DFT results

Zr2PtPdSi2 (Pmn21, #31); LDA; formation energy: -1.2 eV per atom
Ta2Te (P4/nmm, #129); LDA (remark: doubtful: it includes the strain energy of another functional's geometry); formation energy: -0.2 eV per atom
Al6P3As2Sb (Pmm2); LDA (remark: doubtful: it includes the strain energy of another functional's geometry); formation energy: -0.5 eV per atom
ZrV2Al2 (P4/mbm, #127); HSE; formation energy: -0.2 eV per atom
GeSi3C3Sn (Cm); PET-OMat-S (machine-learned potential); formation energy: 0.3 eV per atom
CsRb2AuF4 (Imm2, #44); PET-MAD-S 1.6 (machine-learned potential); formation energy: -2.2 eV per atom
Hf2ZrTaTi8 (C2/m, #12); AM05 (remark: doubtful: it includes the strain energy of another functional's geometry); formation energy: 0.0 eV per atom
HfSeH2 (R3m); RPA@r2SCAN; formation energy: -0.8 eV per atom
BaLa3 (P4/mmm, #123); LAK (remark: doubtful: it includes the strain energy of another functional's geometry); formation energy: 0.1 eV per atom
LuAuO2 (P63/mmc, #194); HSE; formation energy: -2.3 eV per atom
TaNb2W2Mo (Cmmm, #65); HSE; formation energy: -0.1 eV per atom
Cd2I3Cl3 (C2); AM05 (remark: doubtful: it includes the strain energy of another functional's geometry); formation energy: -0.7 eV per atom
SrO2 (C2/c, #15); RPA@r2SCAN; formation energy: -2.2 eV per atom; vs measured: SrO2 (I4/mmm): formation enthalpy = -156.4 kcal/mol (single crystal, 298 K)
BaPtZn2Ga (I4mm, #107); r²SCAN; formation energy: -0.5 eV per atom
ordered Rb0.5K0.5F (Fm-3m, #225); GGA-PBEsol; formation energy: -2.6 eV per atom
Ba2TlTaO6 (Fm-3m, #225); GGA-PBEsol; formation energy: -2.5 eV per atom
MoPtS2Te2 (P3m1, #156); rVV10; formation energy: -0.3 eV per atom
TiZrSeTe3 (P3m1); MS1 (remark: doubtful: it includes the strain energy of another functional's geometry); formation energy: -0.9 eV per atom
W2SSe3 (P-3m1); rVV10; formation energy: -0.3 eV per atom
ZrVNi2Ge4 (P4mm, #99); r²SCAN; formation energy: -0.4 eV per atom
Ni5PTe2 (I4/mmm, #139); r²SCAN (remark: doubtful: it includes the strain energy of another functional's geometry); formation energy: -0.3 eV per atom
ZnSnSSe (R-3m, #166); PET-MAD-S 1.6 (machine-learned potential); formation energy: -0.5 eV per atom
Ti4C2SiSn (P-6m2); MS2 (remark: doubtful: it includes the strain energy of another functional's geometry); formation energy: -0.8 eV per atom
Ra2SeF2 (I4/mmm, #139); PBEsol+D4+SOC; formation energy: -3.0 eV per atom
SrV2O6 (C2/m, #12); GGA-PBEsol; formation energy: -2.6 eV per atom
Ta2Pt (I4/mmm, #139); N12; formation energy: -0.4 eV per atom
Ti2Ag4Ni2B (I4/mmm); HSE; formation energy: 0.3 eV per atom
TaAgAl (I4mm, #107); PET-OMat-S (machine-learned potential); formation energy: -0.1 eV per atom
Al2NP (P3m1, #156); mBEEF; formation energy: -0.9 eV per atom
Sr2IrZn (R3m, #160); r²SCAN; formation energy: -0.3 eV per atom
NaO3 (P21, #4); HSE (remark: doubtful: it relaxed to a cell whose proportions differ from the given one's by over 8%); formation energy: -0.3 eV per atom
SrZnSi (P63/mmc, #194); r2SCAN+SOC; formation energy: -0.5 eV per atom